Simulation summary

According to a mean-field microkinetic model on rev-vdW-DF2 (worse than guessing on published processes), thermal ALD of iridium from cyclopentadienylbis(ethylene)iridium(I) and H2 on Ir(211) (doses: 10 Pa for 2 s then 100 Pa for 10 s, with 5 s purges) (remark: this model missed its lab check; every site acts as a step edge in the model; the precursor already loosens a ligand as it lands; the model has no sink for the precursor's carbon, so any that stays limits growth; no growth of Ir; that may be false, as this functional puts deposition too far uphill; a gap in growth may be false, as a full layer can jam in the model) has a net Ir growth per cycle (200 °C) of 0.00 atoms/nm².